Computed values

gaseous Rh(PF3), name: (trifluorophosphine)rhodium
functional: binary-encounter-Bethe (BEB) theory on Hartree-Fock orbitals with an ωB97M-V threshold
remark: not checked against measurements; Hartree-Fock's electronic state may differ from DFT's
peak total electron-impact ionisation cross-section: 11.0 Å²
electron energy E_max at peak ionization cross section: 95 eV

gaseous Cu(NH3), name: amminecopper
functional: binary-encounter-Bethe (BEB) theory on Hartree-Fock orbitals with an ωB97M-V threshold
remark: not checked against measurements; Hartree-Fock's electronic state may differ from DFT's
peak total electron-impact ionisation cross-section: 6.95 Å²
electron energy E_max at peak ionization cross section: 74 eV

gaseous In(OMe), name: methoxoindium
functional: binary-encounter-Bethe (BEB) theory on Hartree-Fock orbitals with an ωB97M-V threshold
remark: not checked against measurements
peak total electron-impact ionisation cross-section: 8.80 Å²
electron energy E_max at peak ionization cross section: 79 eV

gaseous TiI2, name: titanium diiodide
functional: binary-encounter-Bethe (BEB) theory on Hartree-Fock orbitals with an ωB97M-V threshold
remark: not checked against measurements; Hartree-Fock's electronic state may differ from DFT's
peak total electron-impact ionisation cross-section: 15.8 Å²
electron energy E_max at peak ionization cross section: 50 eV

gaseous Rh(acac), name: (acetylacetonato)rhodium
functional: binary-encounter-Bethe (BEB) theory on Hartree-Fock orbitals with an ωB97M-V threshold
remark: not checked against measurements; Hartree-Fock's electronic state may differ from DFT's; a ground state's spin is unsure; spin-contaminated
peak total electron-impact ionisation cross-section: 20.6 Å²
electron energy E_max at peak ionization cross section: 80 eV

gaseous HfF2Cl2, name: dichlorodifluorohafnium
functional: binary-encounter-Bethe (BEB) theory on Hartree-Fock orbitals with an ωB97M-V threshold
remark: not checked against measurements; Hartree-Fock's electronic state may differ from DFT's
peak total electron-impact ionisation cross-section: 10.6 Å²
electron energy E_max at peak ionization cross section: 86 eV

gaseous Zr(NH2)(NMe2), name: amido(dimethylamido)zirconium
functional: binary-encounter-Bethe (BEB) theory on Hartree-Fock orbitals with an ωB97M-V threshold
remark: not checked against measurements; its ionization threshold is unsure; Hartree-Fock's electronic state may differ from DFT's; a ground state's spin is unsure; spin-contaminated
peak total electron-impact ionisation cross-section: 15.9 Å²
electron energy E_max at peak ionization cross section: 69 eV

gaseous OsS3, name: osmium trisulfide
functional: binary-encounter-Bethe (BEB) theory on Hartree-Fock orbitals with an ωB97M-V threshold
remark: not checked against measurements; Hartree-Fock's electronic state may differ from DFT's
peak total electron-impact ionisation cross-section: 14.7 Å²
electron energy E_max at peak ionization cross section: 64 eV

gaseous ReS2, name: rhenium disulfide
functional: binary-encounter-Bethe (BEB) theory on Hartree-Fock orbitals with an ωB97M-V threshold
remark: not checked against measurements; Hartree-Fock's electronic state may differ from DFT's
peak total electron-impact ionisation cross-section: 11.7 Å²
electron energy E_max at peak ionization cross section: 63 eV

gaseous NbCl5(AsH3), name: (arsine)pentachloroniobium
functional: binary-encounter-Bethe (BEB) theory on Hartree-Fock orbitals with an ωB97M-V threshold
remark: not checked against measurements; Hartree-Fock's electronic state may differ from DFT's
peak total electron-impact ionisation cross-section: 23.2 Å²
electron energy E_max at peak ionization cross section: 70 eV